- CaLaPd$_2$Pt$_6$B$_2$ (P6/mmm): r²SCAN ε$_1$ at 633 nm -1.6, absorptive part ε$_2$ of the complex permittivity for 633 nm light 23
- Cu$_2$AuSnSe$_4$ (I-42m): r²SCAN ε$_1$ at 633 nm 3.0, absorptive part ε$_2$ of the complex permittivity for 633 nm light 5.0
- ordered Zr$_{0.5}$Ti$_{1.5}$Mn (P4/mmm): r²SCAN ε$_1$ at 633 nm 2.8, absorptive part ε$_2$ of the complex permittivity for 633 nm light 23
- CuSc$_6$Se$_5$ (C2/m): r²SCAN ε$_1$ at 633 nm -0.25, absorptive part ε$_2$ of the complex permittivity for 633 nm light 7.7
- MgCrSe2 (P4/mmm): r²SCAN ε$_1$ at 633 nm 2.8, absorptive part ε$_2$ of the complex permittivity for 633 nm light 0.62
- Ti$_2$TaP$_2$ (P4/mbm): r²SCAN ε$_1$ at 633 nm -3.3, absorptive part ε$_2$ of the complex permittivity for 633 nm light 17
- Sc$_3$CSeF (P2$_1$/m): r²SCAN ε$_1$ at 633 nm 6.3, absorptive part ε$_2$ of the complex permittivity for 633 nm light 4.5
- SrCu$_4$Ga$_4$ (I4/m): r²SCAN ε$_1$ at 633 nm -3.8, absorptive part ε$_2$ of the complex permittivity for 633 nm light 31
- Sc2Mg2CuAgAu2 (P-4m2): r²SCAN ε$_1$ at 633 nm -5.4, absorptive part ε$_2$ of the complex permittivity for 633 nm light 6.6
- Sr3Pd7B2 (R-3m): r²SCAN ε$_1$ at 633 nm 0.33, absorptive part ε$_2$ of the complex permittivity for 633 nm light 15
- RhPdIn2 (P4/mmm): r²SCAN ε$_1$ at 633 nm -2.0, absorptive part ε$_2$ of the complex permittivity for 633 nm light 9.2
- CaRhPN (P4/nmm): r²SCAN ε$_1$ at 633 nm 5.2, absorptive part ε$_2$ of the complex permittivity for 633 nm light 2.7
- Ag$_6$In$_5$Ga (Immm): r²SCAN ε$_1$ at 633 nm -20, absorptive part ε$_2$ of the complex permittivity for 633 nm light 14
- La$_{12}$Ni$_6$Sb (Im-3): r²SCAN ε$_1$ at 633 nm -3.0, absorptive part ε$_2$ of the complex permittivity for 633 nm light 16
- Sc2Al3Si2 (C2/m): r²SCAN ε$_1$ at 633 nm 3.7, absorptive part ε$_2$ of the complex permittivity for 633 nm light 28
- CuZrSnS$_4$ (Imma): r²SCAN ε$_1$ at 633 nm 5.9, absorptive part ε$_2$ of the complex permittivity for 633 nm light 6.7
- Ba$_2$Pd$_4$SnAs$_3$ (P-4m2): r²SCAN ε$_1$ at 633 nm -6.0, absorptive part ε$_2$ of the complex permittivity for 633 nm light 8.9
- Au$_3$AlSn (C2/m): r²SCAN ε$_1$ at 633 nm -18, absorptive part ε$_2$ of the complex permittivity for 633 nm light 18
- ScHfZnIn (P4mm): r²SCAN ε$_1$ at 633 nm 0.17, absorptive part ε$_2$ of the complex permittivity for 633 nm light 18
- Mg$_2$CuIn$_8$ (P4/mmm): r²SCAN ε$_1$ at 633 nm -39, absorptive part ε$_2$ of the complex permittivity for 633 nm light 20
- Sc2PBr2 (P-3m1): r2SCAN+rVV10 ε$_1$ at 633 nm 6.4, absorptive part ε$_2$ of the complex permittivity for 633 nm light 5.1
- SrCuZnGa$_2$ (I-4m2): r²SCAN ε$_1$ at 633 nm -6.2, absorptive part ε$_2$ of the complex permittivity for 633 nm light 14
- NdPdTl (P-62m): r²SCAN ε$_1$ at 633 nm 0.89, absorptive part ε$_2$ of the complex permittivity for 633 nm light 22
- Sr$_3$YPt$_8$ (R3m): r²SCAN ε$_1$ at 633 nm -3.7, absorptive part ε$_2$ of the complex permittivity for 633 nm light 21
- BaRh2BiSb (P21/m): r²SCAN ε$_1$ at 633 nm -2.8, absorptive part ε$_2$ of the complex permittivity for 633 nm light 12
- ScTaSbO6 (P42nm): r²SCAN ε$_1$ at 633 nm 6.2, absorptive part ε$_2$ of the complex permittivity for 633 nm light 3.6
- Ti$_2$Pd$_2$Sn (R-3m): r²SCAN ε$_1$ at 633 nm 7.6, absorptive part ε$_2$ of the complex permittivity for 633 nm light 25
- Y$_6$Ni$_{13}$Al$_4$ (Im-3m): r²SCAN ε$_1$ at 633 nm -7.9, absorptive part ε$_2$ of the complex permittivity for 633 nm light 23
- Y3Au7Al4 (C2/m): r²SCAN ε$_1$ at 633 nm -6.7, absorptive part ε$_2$ of the complex permittivity for 633 nm light 17
- Mg$_5$Rh$_6$Ge (Immm): r²SCAN ε$_1$ at 633 nm -4.8, absorptive part ε$_2$ of the complex permittivity for 633 nm light 16
- CuPdSe (C2/m): r²SCAN ε$_1$ at 633 nm 0.31, absorptive part ε$_2$ of the complex permittivity for 633 nm light 13
- L12 TiCo3 (Pm-3m): r²SCAN ε$_1$ at 633 nm 12, absorptive part ε$_2$ of the complex permittivity for 633 nm light 44